* hydroxylated wurtzite ZnO(0001), with 5.6 bridging OH per nm², reaction O-H* + Ru(EtCp)2 → O-Ru(EtCp)* + EtCpH (Ru(EtCp)2 = bis(ethylcyclopentadienyl)ruthenium) at a full inhibitor layer of aniline (bound by aniline + OH* → C6H6N* + H2O; 4.9 per nm²), less one molecule per cell,, 1.44 nm² cell, gas at 10 Pa: transition-state theory on optB88-vdW//r²SCAN+rVV10 (remark: not checked against measurements; from a constrained structure, not a true saddle; the polar slab has an unscreened field; with estimated vibrations) Arrhenius activation energy of the reaction from the adsorbed state (250 °C) 5.52 eV, log10 of the rate constant of the reaction from the adsorbed state in s⁻¹ (250 °C) -40.2, log10 of the reaction probability per collision (250 °C) -51.0
* monoclinic HfO$_{2}$($\bar{1}$11) hydroxylated to 2.3 OH/nm² at terminal sites and 2.3 OH/nm² at bridging sites, reaction Ru(dmbd)(CO)3 → Ru(dmbd)(CO)2* + CO (Ru(dmbd)(CO)3 = tricarbonyl(2,3-dimethylbutadiene)ruthenium), 1.31 nm² cell, gas at 10 Pa: transition-state theory on rev-vdW-DF2//r²SCAN+rVV10 (remark: not checked against measurements; with estimated vibrations) Arrhenius activation energy of desorption of the gaseous product (250 °C) 0.53 eV, log10 of the rate constant of desorption of the gaseous product in s⁻¹ (250 °C) 8.5